Computed values

SnSb2 (P4/nmm) | r2SCAN+rVV10 | width of the hyperbolic range of photon energy: 0.00 eV | chroma C*: 0.0 | lightness L*: 95 | redness a*: 0.00 | yellowness b*: 0.0 | least plasma energy over polarisations: 7.09 eV
BaMg2Cd4 (Pnma) | DFT-r2SCAN | width of the hyperbolic range of photon energy: 0.00 eV | chroma C*: 2 | lightness L*: 86 | redness a*: 1 | yellowness b*: -1 | least plasma energy over polarisations: 2.17 eV
Na2Zn9Al8 (R-3m) | DFT-r2SCAN | width of the hyperbolic range of photon energy: 0.00 eV | chroma C*: 0.0 | lightness L*: 92 | redness a*: 0.00 | yellowness b*: 0.0 | least plasma energy over polarisations: 4.40 eV
Sr2C3 (I-43d) | DFT-r2SCAN | width of the hyperbolic range of photon energy: 0.00 eV | chroma C*: 79 | lightness L*: 61 | redness a*: 50 | yellowness b*: 61 | share of sunlight that a flat surface absorbs: 59 %
Ca4HoAl15 (R-3m) | DFT-r2SCAN | width of the hyperbolic range of photon energy: 0.00 eV | chroma C*: 3 | lightness L*: 89 | redness a*: -3 | yellowness b*: -2 | least plasma energy over polarisations: 5.10 eV
Pd7Te3 (C2/m) | DFT-r2SCAN | width of the hyperbolic range of photon energy: 0.00 eV | chroma C*: 6 | lightness L*: 80 | redness a*: 0.00 | yellowness b*: 6 | least plasma energy over polarisations: 3.07 eV
Sc4Si7 (P-6m2) | DFT-r2SCAN | width of the hyperbolic range of photon energy: 0.00 eV | chroma C*: 3 | lightness L*: 82 | redness a*: 0.00 | yellowness b*: 3 | least plasma energy over polarisations: 2.68 eV
Y4P2S (R-3m) | DFT-r2SCAN | width of the hyperbolic range of photon energy: 0.00 eV | chroma C*: 14 | lightness L*: 62 | redness a*: 12 | yellowness b*: 7 | least plasma energy over polarisations: 1.58 eV